{"compound": "Ca16La7Sb8AsO48", "space_group": "No. 1", "method": "r²SCANh", "ρ_calc [g/cm^3]": 5.19, "signed distance to the hull of all other phases (positive above) [meV atom⁻¹]": 83}
{"compound": "witherite (BaCO3)", "space_group": "Pnma", "measured": "density = 4.31 g/cm³ (witherite, specific gravity of natural mineral)", "method": "r2SCAN meta-GGA", "ρ_calc [g/cm^3]": 4.29, "signed distance to the hull of all other phases (positive above) [meV atom⁻¹]": -390, "atomization energy per atom [eV atom⁻¹]": 6.06}
{"compound": "Ba3TaF11", "space_group": "No. 36", "method": "r²SCAN+rVV10", "ρ_calc [g/cm^3]": 5.82, "signed distance to the hull of all other phases (positive above) [meV atom⁻¹]": 18, "atomization energy per atom [eV atom⁻¹]": 5.63}
{"compound": "GdAl22O34", "space_group": "No. 2", "method": "r2SCAN meta-GGA", "ρ_calc [g/cm^3]": 3.53, "signed distance to the hull of all other phases (positive above) [meV atom⁻¹]": 62, "atomization energy per atom [eV atom⁻¹]": 6.40}
{"compound": "LaMgPd2Al", "space_group": "No. 129", "method": "r2SCAN meta-GGA", "ρ_calc [g/cm^3]": 6.45, "signed distance to the hull of all other phases (positive above) [meV atom⁻¹]": 18, "atomization energy per atom [eV atom⁻¹]": 4.26, "total density of states (TDOS) at EF [per eV per atom]": 0.59}
{"compound": "rhenium tetrabromide (ReBr4)", "space_group": "No. 12", "measured": "ReBr4 (phase not stated): density = 5.47 g/cm³", "method": "r²SCAN+rVV10", "ρ_calc [g/cm^3]": 6.29, "signed distance to the hull of all other phases (positive above) [meV atom⁻¹]": 14, "atomization energy per atom [eV atom⁻¹]": 3.16}
{"compound": "Zr6Pd16In7", "space_group": "No. 225", "method": "r2SCAN meta-GGA", "ρ_calc [g/cm^3]": 9.67, "signed distance to the hull of all other phases (positive above) [meV atom⁻¹]": 136, "atomization energy per atom [eV atom⁻¹]": 4.63, "total density of states (TDOS) at EF [per eV per atom]": 0.56}
{"compound": "BaCaGeO4", "space_group": "No. 62", "method": "r2SCAN meta-GGA", "ρ_calc [g/cm^3]": 4.79, "signed distance to the hull of all other phases (positive above) [meV atom⁻¹]": 19, "atomization energy per atom [eV atom⁻¹]": 5.51}